Computed values

Within r2SCAN meta-GGA, a (110)-oriented surface of Pt-Ag-Cu compound PtAg2Cu3 [No. 47] (film thickness 4.4 Å) (remark: doubtful) is found to have a density of states within about 0.2 eV of the Fermi level of 0.310 states/eV per atom.
Within DFT-LDA, a (11-20)-oriented surface of nickel silicide Ni3Si4 [No. 166] (film thickness 9.0 Å) is found to have a density of states within about 0.2 eV of the Fermi level of 0.355 states/eV per atom.
Within HSE06 hybrid DFT, a (110)-oriented surface of Mn-Ni-Ga compound MnNi2Ga3 [No. 123] (film thickness 7.7 Å) (remark: doubtful) is found to have a density of states within about 0.2 eV of the Fermi level of 0.309 states/eV per atom.
CaRuNiGa2 [I-4m2] was studied in HSE06 hybrid DFT, where its density of states within about 0.2 eV of the Fermi level equals 0.207 states/eV per atom.